DFT results

With DFT-PBEsol, we obtain for an O-on-F substitution (1-fold site) in palladium(IV) fluoride (space group No. 43) (3.12% O-doped) a total magnetic moment per cell of 1 μB and a highest spin moment of any atom of 0.812 μB.
With DFT-r2SCAN, we obtain for a Cl-on-O substitution in LaOH (space group No. 166) (1 in every 8 substituted) a total magnetic moment per cell of 1 μB and a highest spin moment of any atom of 0.060 μB.
Calculations on a neutral Nb vacancy in Nb2SrKO6F (space group No. 71) (44 atoms/cell) with r2SCAN+rVV10 yield a total magnetic moment per cell of 1 μB and a highest spin moment of any atom of 0.285 μB.
Calculations on a Pb-on-Sc substitution in zircon-type scandium orthovanadate (25% Pb-doped) with MS-B86bl (remark: doubtful: the moment doesn't fit the electron count, so bands are partly filled on this k-mesh) yield a total magnetic moment per cell of 0.664 μB and a highest spin moment of any atom of 0.202 μB.
Calculations on a Cr-on-Al substitution in 413 MAX phase AlTi4N3 (12.5% Cr-doped) with DFT-r2SCAN (remark: doubtful: the moment doesn't fit the electron count, so bands are partly filled on this k-mesh) yield a total magnetic moment per cell of 3.715 μB and a highest spin moment of any atom of 3.558 μB.
With r2SCAN+D3(BJ)-ATM, we obtain for an Au-on-Mg substitution (site 1 of 2) in Cd6Mg2S3Se5 (space group No. 8) (1 in every 4 substituted) (remark: doubtful: the moment doesn't fit the electron count, so bands are partly filled on this k-mesh) a total magnetic moment per cell of 0.831 μB and a highest spin moment of any atom of 0.204 μB.
With optB88-vdW, we obtain for a Re-on-Al substitution in rhombohedral perovskite lanthanum aluminum oxide (1 in every 8 substituted) a total magnetic moment per cell of 2 μB and a highest spin moment of any atom of 1.500 μB.
With DFT-r2SCAN, we obtain for a neutral Co-on-Ir antisite in Ti4Ir2Co (space group R-3m) (28-atom cell) (remark: doubtful) a total magnetic moment per cell of 4.617 μB.